α-cristobalite SiO2(101), θ(F) = 4.9 nm⁻², ligand transfer F* + WCl6 → Cl* + WFCl5, which hands Cl to a top Si atom (originally bonded to 3 O and 1 F), in-plane supercell area: 1.63 nm2 by ωB97M-V//r2SCAN+rVV10 (remark: r2SCAN+rVV10 missed its lab check on barriers) => activation barrier (from the adsorbed state) 1.72 eV, transition-state energy (relative to the separated reactants) 1.26 eV, reverse barrier (from the adsorbed products) 1.50 eV, overall barrier (largest rise from any state to a later one, desorption included) 1.72 eV